AlScO3 (space group R3c, no. 161), substitutional Pb impurity at the Al site, 12.5% Pb; r2SCAN meta-GGA (remark: doubtful); calculated widest gap near the Fermi level: 2.171 eV
zincblende AlP (space group F-43m, no. 216); DFT (PBEsol); bulk modulus: 87 GPa [experimental value: bulk modulus = 95 GPa]
TaCu3SeS3 (space group R3m, no. 160); DFT-LDA (remark: doubtful: it includes the strain energy of another functional's geometry); energy of mixing from Cu3TaS4 and Cu3TaSe4 in the P-43m structure: -4.392 meV/atom
Mo2ZrO8 (space group P-3m1, no. 164); PBE+D3(BJ); lattice constant a: 5.924 Å; lattice constant c: 5.830 Å; density: 3.853 g/cm³; mean distance to the nearest neighbour: 1.792 Å; mean spacing of the layers: 5.830 Å [experimental value: Mo2ZrO8 (phase not stated): density = 3.9 g/cm³]
ZnCd2Te3 (space group Cmc2_1, no. 36); MACE-MPA-0 (machine-learned potential); bulk modulus: 38 GPa
Al2CuNi(110) slab (space group P4/mmm, no. 123), 8.2 Å film; DFT (PBEsol); surface energy: 1.51 J/m2
cubic AlLaO3 (space group Pm-3m, no. 221); LAK; calculated band gap: 4.17 eV [experimental value: AlLaO3 (perovskite): band gap = 5.6 eV (d-state bandgap)]
NiCoW2(110) slab (space group Pmmm, no. 47), 4.3 Å film; DFT (PBE); work function: 4.83 eV
CaSO4 (space group Pmn21), neutral Ca vacancy, 24-atom cell; r²SCAN+D3(BJ)-ATM; net spin moment of the cell: 2 μB; largest spin moment on one atom: 0.279 μB
BiAsSeTe2, free-standing 2D crystal; HSEsol (remark: doubtful); ionization potential: 5.96 eV
Ga2NP (space group P3m1, no. 156), under -2% of biaxial strain in the (0001) plane; SCAN; density of states within about 0.4 eV of the Fermi level: 0.063 states/eV per atom
Co4Fe (space group I4/mmm, no. 139); EAM (force field); elastic constant C44: 99.90 GPa; Poisson's ratio (Hill average): 0.354; longitudinal speed of sound in a polycrystal: 5.205 km/s; transverse speed of sound in a polycrystal: 2.473 km/s; elastic Debye temperature: 369.7 K
K2Na3Cl5 (space group I4/mmm); DFT (PBEsol); shear modulus (Hill average): 11.94 GPa; Young's modulus (Hill average): 30.18 GPa; elastic constant C11: 35.38 GPa; elastic constant C12: 19.37 GPa; elastic constant C13: 8.24 GPa
MnP-type WP(100) slab (space group Pnma, no. 62), 11.4 Å film; MACE-MPA-0 (machine-learned potential); surface energy: 2.32 J/m2
ZrCoP2(100) slab (space group P4/nmm, no. 129), 7.2 Å film; DFT (PBE); work function: 4.51 eV
ordered Cd0.5Hg0.5Cl2 (space group C2/m, no. 12), free-standing 2D crystal, 2 layers; PBE+D3(BJ); ionization potential: 7.63 eV
ordered Cd0.5Hg0.5S0.5Se0.5(11-20) slab (space group R3m, no. 160), 6.4 Å film; HSE03; ionization potential: 6.00 eV
AlB2-type VB2(11-20) slab, 9.0 Å film; MACE-MPA-0 (machine-learned potential); surface energy: 3.39 J/m2
ordered Mg0.75Cd0.25O (space group C2/m, no. 12); PBE0@PBE; calculated smallest direct gap: 4.827 eV
CuAuTi2(110) slab (space group P4mm, no. 99), 6.8 Å film; WC; calculated band gap: 0.00 eV
Cu, film with its surfaces parallel to the (111) planes, about 10 Å thick, with Sb for the outermost Cu; DFT (PBE); work function: 3.50 eV
MgZnO2 (space group P3m1), Al substituting for Mg, under -1.5% of biaxial strain in the (0001) plane, 1 in 9; SevenNet-l3i5 (machine-learned potential); substitution energy: -0.56 eV
ordered ZnGe0.5Si0.5N2 (space group Pc, no. 7), substitutional Al impurity at the Zn site (site 2 of 2), 12.5% Al; DFT (PBEsol); lattice constant a: 5.131 Å; lattice constant b: 5.366 Å; lattice constant c: 8.133 Å; mean distance from the doped site to its 4 nearest neighbours: 1.929 Å; change in volume per atom: 0.813 %
ordered Sr0.5Ca0.5Cd2Sb2 (space group C2/m, no. 12); MACE-MPA-0 (machine-learned potential); bulk modulus: 39 GPa